Calculated properties

Calculations on a (001)-oriented Ni<sub>4</sub>S surface [P-42<sub>1</sub>c] (t<sub>film</sub> = 10.0 Å) with DFT-r2SCAN yield a surface energy γ of 1.98 J m⁻².

With r2SCAN+SOC, we obtain for a (100)-oriented ordered Hg<sub>0.6</sub>Zn<sub>0.4</sub>Te surface [I-4m2] (t<sub>film</sub> = 6.7 Å) (remark: doubtful: it includes the strain energy of another functional's geometry) a surface energy γ of 0.23 J m⁻².